Calculations on a Te dopant on a C site (Te_C) in 3C-silicon carbide [F4̄3m, no. 216] (q = +1, S = 1/2, n_def = 1 × 10²⁰ cm⁻³, no scattering by free electrons or holes) with PBEsol (partly with r2SCAN force constants) + T-matrix and Boltzmann transport (remark: the same calculation in r2SCAN missed its lab check on dopants that give free carriers; the defect's scattering is probably a little low; leaves out scattering by the defect's spin or reorientation; may not be converged in the phonon mesh) yield a phonon thermal conductivity k_ph at 300 K for a Casimir length of 20 nm of 28.3 W m-1 K-1, a phonon thermal conductivity k_ph at 300 K for a Casimir length of 100 nm of 59.1 W m-1 K-1 and a phonon thermal conductivity k_ph at 300 K for a Casimir length of 1000 nm of 90.4 W m-1 K-1.